Relaxed structures from a DFT study of RuF5 adsorbed on Al-terminated RuAl(100) precovered with 14.9 Al per nm²

They can include metastable forms and reference structures, such as a clean host or a free molecule. Learned potentials proposed many of the starting structures, and made any amorphous part.

A slab (Al64F5Ru37), relaxed in rev-vdW-DF2 with the first 48 atoms held:
106
Lattice="10.7907 0 0 -4.1503 9.9606 0 0 0 27.5" pbc="T T F"
Al 0 0 6
Al 4.15 0.83 6
Al 8.3 1.66 6
Al 1.66 2.49 6
Al 5.81 3.32 6
Al -0.83 4.15 6
Al 3.32 4.98 6
Al 7.471 5.81 6
Al 0.83 6.64 6
Al 4.98 7.471 6
Al -1.66 8.3 6
Al 2.49 9.131 6
Ru 2.075 0.415 7.496
Ru 6.225 1.245 7.496
Ru -0.415 2.075 7.496
Ru 3.735 2.905 7.496
Ru 7.886 3.735 7.496
Ru 1.245 4.565 7.496
Ru 5.395 5.395 7.496
Ru -1.245 6.225 7.496
Ru 2.905 7.056 7.496
Ru 7.055 7.886 7.496
Ru 0.415 8.716 7.496
Ru 4.565 9.546 7.496
Al 0 0 8.993
Al 4.15 0.83 8.993
Al 8.3 1.66 8.993
Al 1.66 2.49 8.993
Al 5.81 3.32 8.993
Al -0.83 4.15 8.993
Al 3.32 4.98 8.993
Al 7.471 5.81 8.993
Al 0.83 6.64 8.993
Al 4.98 7.471 8.993
Al -1.66 8.3 8.993
Al 2.49 9.131 8.993
Ru 2.075 0.415 10.489
Ru 6.225 1.245 10.489
Ru -0.415 2.075 10.489
Ru 3.735 2.905 10.489
Ru 7.886 3.735 10.489
Ru 1.245 4.565 10.489
Ru 5.395 5.395 10.489
Ru -1.245 6.225 10.489
Ru 2.905 7.056 10.489
Ru 7.055 7.886 10.489
Ru 0.415 8.716 10.489
Ru 4.565 9.546 10.489
Al 4.123 0.862 11.945
Al 8.317 1.649 11.946
Al 2.53 9.113 11.95
Al 1.652 2.495 11.996
Al 5.78 3.332 11.953
Al -0.803 4.136 11.954
Al 3.308 4.984 12.002
Al 7.444 5.835 11.963
Al 0.874 6.601 11.965
Al 4.989 7.463 11.994
Al -1.708 8.316 11.954
Al -4.136 9.953 11.993
Ru 0.438 8.717 13.348
Ru 7.871 3.721 13.431
Ru -1.243 6.236 13.441
Ru 6.225 1.24 13.482
Ru 3.719 2.89 13.546
Ru 4.568 9.534 13.471
Ru 2.058 0.407 13.599
Ru -0.416 2.068 13.558
Ru 1.246 4.582 13.622
Ru 5.376 5.417 13.55
Ru 7.063 7.893 13.638
Ru 2.925 7.061 13.667
Al 4.193 0.739 14.733
Al 5.833 3.331 14.741
Al -0.917 4.18 14.726
Al 8.274 1.625 14.764
Al 7.498 5.741 14.766
Al 0.759 6.748 14.801
Al -1.524 8.275 14.756
Al 2.469 9.182 14.816
Al 1.652 2.478 14.904
Al 3.347 4.924 14.92
Al 5.005 7.533 14.95
Al 10.701 0.019 14.95
Al 6.141 1.332 16.519
Al 1.007 4.645 16.533
Al 2.239 0.266 16.579
Al -0.622 2.248 16.594
Al 3.873 2.677 16.607
Al 2.821 7.091 16.586
Al 7.305 7.794 16.557
Al 7.87 3.686 16.675
Al -1.284 6.168 16.659
Al 5.556 5.119 16.829
Al 0.452 8.664 16.893
Al 3.852 9.788 17.564
Al 10.692 0.035 17.92
Al 1.606 2.423 18.08
Al 3.148 4.783 18.072
Al 5.176 7.459 18.051
F 0.844 8.346 18.595
Ru 2.871 7.792 19.087
F 3.095 9.87 19.178
F 2.654 5.697 19.479
F 4.836 7.362 19.787
F 2.285 7.926 20.909

A slab (Al64F5Ru37), relaxed in rev-vdW-DF2 with the first 48 atoms held:
106
Lattice="10.7907 0 0 -4.1503 9.9606 0 0 0 27.5" pbc="T T F"
Al 0 0 6
Al 4.15 0.83 6
Al 8.3 1.66 6
Al 1.66 2.49 6
Al 5.81 3.32 6
Al -0.83 4.15 6
Al 3.32 4.98 6
Al 7.471 5.81 6
Al 0.83 6.64 6
Al 4.98 7.471 6
Al -1.66 8.3 6
Al 2.49 9.131 6
Ru 2.075 0.415 7.496
Ru 6.225 1.245 7.496
Ru -0.415 2.075 7.496
Ru 3.735 2.905 7.496
Ru 7.886 3.735 7.496
Ru 1.245 4.565 7.496
Ru 5.395 5.395 7.496
Ru -1.245 6.225 7.496
Ru 2.905 7.056 7.496
Ru 7.055 7.886 7.496
Ru 0.415 8.716 7.496
Ru 4.565 9.546 7.496
Al 0 0 8.993
Al 4.15 0.83 8.993
Al 8.3 1.66 8.993
Al 1.66 2.49 8.993
Al 5.81 3.32 8.993
Al -0.83 4.15 8.993
Al 3.32 4.98 8.993
Al 7.471 5.81 8.993
Al 0.83 6.64 8.993
Al 4.98 7.471 8.993
Al -1.66 8.3 8.993
Al 2.49 9.131 8.993
Ru 2.075 0.415 10.489
Ru 6.225 1.245 10.489
Ru -0.415 2.075 10.489
Ru 3.735 2.905 10.489
Ru 7.886 3.735 10.489
Ru 1.245 4.565 10.489
Ru 5.395 5.395 10.489
Ru -1.245 6.225 10.489
Ru 2.905 7.056 10.489
Ru 7.055 7.886 10.489
Ru 0.415 8.716 10.489
Ru 4.565 9.546 10.489
Al 8.335 1.617 11.938
Al -0.777 4.135 11.938
Al 0.863 6.615 11.947
Al 2.526 9.11 11.947
Al 4.116 0.855 11.954
Al 1.665 2.49 12.004
Al 5.743 3.348 11.968
Al 3.329 4.968 12.01
Al 7.419 5.862 11.968
Al 4.995 7.467 12.01
Al -1.696 8.323 11.954
Al -4.148 9.957 12.004
Ru 7.888 3.733 13.311
Ru 6.235 1.243 13.418
Ru -1.24 6.217 13.418
Ru 0.439 8.699 13.41
Ru 2.055 0.429 13.575
Ru -0.443 2.094 13.597
Ru 3.735 2.903 13.626
Ru 1.232 4.562 13.558
Ru 2.924 7.043 13.552
Ru 7.058 7.887 13.625
Ru 4.563 9.559 13.559
Ru 5.389 5.4 13.693
Al 4.218 0.752 14.722
Al -1.562 8.269 14.722
Al 8.218 1.744 14.773
Al 5.958 3.27 14.792
Al -0.94 4.194 14.773
Al 7.573 5.694 14.792
Al 0.804 6.668 14.772
Al 2.455 9.144 14.772
Al 10.758 0.039 14.938
Al 1.612 2.506 14.938
Al 3.24 4.978 14.945
Al 4.952 7.545 14.945
Al 2.272 0.284 16.549
Al 3.885 2.714 16.494
Al 5.484 5.336 16.5
Al 7.289 7.821 16.494
Al 6.173 1.248 16.649
Al -1.269 6.272 16.65
Al -0.726 2.282 16.695
Al 0.944 4.704 16.744
Al 0.422 8.711 16.733
Al 4.321 9.77 16.745
Al 2.712 7.185 16.852
Al 7.734 3.833 17.251
Al 0.046 0.034 18.023
Al 1.646 2.435 18.023
Al 3.343 4.782 18.049
Al 5.173 7.524 18.049
F 6.655 3.07 18.517
F 8.026 5.125 18.513
Ru 5.927 5.04 18.992
F 3.947 4.706 19.696
F 5.471 6.996 19.696
F 6.526 4.644 20.785
